Calculated properties

AlN (aluminium nitride), Zn_Al–Ge_Al center, charge -1, spin 1/2, about C1 symmetry, nucleus: N with 3 Al at 1.87 to 1.89 Å and 1 Ge at 1.99 Å, 1.99 Å from the atom with the most spin; HSE06 (remark: this charge is never the stable one); principal ¹⁴N hyperfine value (smallest in size): 70.1 MHz; principal ¹⁴N hyperfine value (middle in size): 70.3 MHz; principal ¹⁴N hyperfine value (largest in size): 89.7 MHz; core-polarization part of the isotropic ¹⁴N hyperfine coupling: -5.32 MHz